DFT results

- CoW [Pmma], +0.75% (001) biaxial strain: DFT-PBEsol V/N 12.8 Å³ per atom
- hexagonal GaS, uniaxial ε_[11-20] = +3%, ε⊥ = 0: rSCAN calculated energy gap 1.71 eV; vs expt.: unstrained GaS (P63/mmc): band gap = 2.5 eV
- TaRh2Al [P4/mmm]: PBEsol+DMFT largest lasting magnetic moment of any d shell in the paramagnetic regime 0.025 μB, max. d-shell μ_inst 1.187 μB, quasiparticle mass enhancement 1.041
- ZrLiKF6 [P312]: DFT (LDA) (remark: without LO-TO splitting) highest phonon wavenumber at q = 0 (without LO–TO splitting) 586 cm-1
- Sn2PdAg [P4/mmm]: DFT-r2SCAN V/N 20.5 Å³ per atom
- Sc4TiO8 [C2/m], -0.75% biaxial strain in the (010) plane: DFT-HSE06 V/N 12.0 Å³ per atom
- Ag2Rh [I4/mmm]: DFT-r2SCAN c-axis Drude plasma frequency 5.477 eV, direction-averaged resistivity scaling figure of merit (ρ0λ) 8.685 10⁻¹⁶ Ω m², resistivity–mean free path product in the basal plane 7.194 10⁻¹⁶ Ω m², out-of-plane (c-axis) ρλ product 14.84 10⁻¹⁶ Ω m²
- PtTi2 [I4/mmm]: DFT-HSE06 ΔHf -0.79 eV/atom
- ZrGeC2 [P3m1], at the lattice parameters of ZrSiC2: DD-RSH-CAM calculated energy gap 1.66 eV
- BeZn4S4Te [R3m]: MACE-MPA-0 (machine-learned potential) V/N 20.6 Å³ per atom
- TaLi3SSe3 [R3m]: DFT-HSE06 (remark: doubtful) average electron effective mass 1.24 m_e
- AlGa2AgLa [I-4m2]: DFT-r2SCAN (remark: without LO-TO splitting) highest phonon wavenumber at q = 0 (without LO–TO splitting) 264 cm-1
- RhAu3 [Pm-3m]: DFT (LDA) lowest zone-centre optic mode frequency (negative when imaginary) 102.5 cm-1
- ordered Ge0.25Si0.75 [P-4m2], under 0.5 GPa: PET-MAD-S 1.6 (machine-learned potential) V/N 20.6 Å³ per atom
- Ru4Ca2Sr2SiGe3 [I4mm]: DFT-HSE06 calculated energy gap 0.00 eV
- Mg2Sb2O7 [C2/m]: DFT-HSE06 ΔHf -1.84 eV/atom